First-principles data

| Formula | Symmetry | Functional | Remark | Result |
|---|---|---|---|---|
| CaVO3 | P-1, #2 | r2SCAN+U | - | electron effective mass for density of states calculations 4.7 m_0; effective density of states in the conduction band at 300 K 2.6e+20 per cm³; energy separation to the next conduction band of the same spin 0.10 eV; exchange splitting between the conduction band minima of the two spin channels 0.75 eV; effective hole mass 6.1 m_0; density-of-states mass md* for holes 5.6 m_0 |
| Pd6BiSb2 | P-62m, #189 | DFT-r2SCAN | metallic, and in good metals electrons carry most of the heat | B/G ratio 6.29; P-wave velocity VP 3.71 km s⁻¹; sound velocity vT (shear mode) 1.34 km s⁻¹; average sound velocity 1.53 km s⁻¹; Debye temperature 174 K; amorphous limit of the lattice thermal conductivity 0.52 W m-1 K-1 |
| MgMn3CrO8 | C2/m, #12 | r2SCAN+U | - | magnetic moment at the Cr site -2.42 Bohr magnetons |
| Ti2RuIr | Fm-3m, #225 | DFT-r2SCAN | - | average QTAIM atomic volume of Ti 9.0 Å³; average QTAIM atomic volume of Ru 18.5 Å³; average QTAIM atomic volume of Ir 22.0 Å³ |
| K2CeCuF8 | P-1, #2 | DFT-r2SCAN | - | energy above the convex hull 74 meV/atom; crystal binding energy relative to isolated atoms 4.53 eV atom⁻¹; ρ 3.77 g/cm3 |
| C4H16I4N2O2Pb | P21/c, #14 | r2SCAN+rVV10 | - | minimum hydrogen–oxygen bond distance d_min 0.97 Å; minimum nitrogen–hydrogen bond distance d_min 1.03 Å; minimum hydrogen–carbon bond distance d_min 1.09 Å; minimum hydrogen–iodine bond distance d_min 2.65 Å; minimum lead–iodine bond distance d_min 3.19 Å |
| Sc2AgAl | P4/mmm, #123 | DFT-r2SCAN | - | EFG tensor eigenvalue Vzz for Al -1.58 ×10²¹ V/m²; aluminum electric field gradient (EFG) asymmetry parameter 0.00; magnitude of CQ(Al) 5.58 MHz; highest Al NQR frequency 1.68 MHz |
| NbSe2I2 | C2/m, #12 | r2SCAN+SOC | - | spin-orbit-induced spin splitting in the valence band 0.00 meV; valence-band spin-splitting coefficient α 0.00 eV Å; SOC-induced conduction-band spin splitting 0.00 meV; coefficient α of the linear-in-k spin splitting in the conduction band 0.00 eV Å |
| C5H12CdCl3N | Cc, #9 | r2SCAN+rVV10 | - | modulus of elasticity in shear 9.6 GPa; elastic modulus 24.3 GPa; negative ratio of transverse to axial strain 0.27; ρ 2.20 g/cm3; bulk modulus 17.3 GPa; universal anisotropy index A^U 0.27 |
| HfNiPdAl | P63mc, #186 | DFT-r2SCAN | - | bulk modulus B0 166 GPa |
| FeCo2Ir | P4/mmm, #123 | DFT-r2SCAN | - | imaginary part of the interband dielectric function at 0.5 eV 59; imaginary part of the interband dielectric function at 0.75 eV 39; imaginary part of the interband dielectric function at 1 eV 28; imaginary part of the interband dielectric function at 1.25 eV 22; imaginary part of the interband dielectric function at 1.5 eV 23; imaginary part of the interband dielectric function at 2 eV 21 |
| RbFeRuCl6 | C2, #5 | r2SCAN+U+rVV10 | - | me* 12.00 m_0 |
| Zr2MoIn | P4/mmm | DFT-r2SCAN | - | imaginary part of the interband dielectric function at 3 eV 25; imaginary part of the interband dielectric function at 5 eV 11 |
| Cs2BaPa2O7 | I4/mmm, #139 | DFT-HSE06 | - | theoretical direct band gap 4.89 eV; theoretical band gap with SOC 4.47 eV; theoretical spin-orbit-corrected direct band-gap energy 4.47 eV |
| SrCaAl2 | Cmcm | DFT-r2SCAN | - | worst-axis resistivity scaling figure of merit ρ0 × λ 56.2 ×10⁻¹⁶ Ω m² |
| NaHfAsSe | R3m | DFT-r2SCAN | - | mh* (ab plane) 0.26 m_0; hole mass parallel to the c-axis 4.9 m_0 |